At the GGA-PBE level, In₂CuSe₃Br (space group P1) (+2% axial strain along [100] at fixed cross-section) shows a ⟨d_NN⟩ of 2.504 angstrom, a shortest center-to-vertex distance in the Br coordination polyhedron of 2.748 angstrom and a maximum distance from Br to its first-shell neighbors of 2.758 angstrom. At the r²SCAN level, HfTi3N4 (space group C2/m) (-3% biaxial strain in the (100) plane, other dimensions held) shows a ⟨d_NN⟩ of 2.081 angstrom, a shortest center-to-vertex distance in the N coordination polyhedron of 2.056 angstrom and a maximum distance from N to its first-shell neighbors of 2.158 angstrom. At the r²SCAN level, TlCu₂Se₂ (space group I4/mmm) (+3% axial strain along [100] at fixed cross-section) shows a ⟨d_NN⟩ of 2.653 angstrom, a shortest center-to-vertex distance in the Se coordination polyhedron of 2.450 angstrom and a maximum distance from Se to its first-shell neighbors of 2.470 angstrom. According to GGA-PBEsol, Zr10Ge7 (space group P-31m) (on the lattice of Zr10Sn7) has a ⟨d_NN⟩ of 2.851 angstrom and a d_avg (Ge site to first-shell neighbours) of 3.121 angstrom.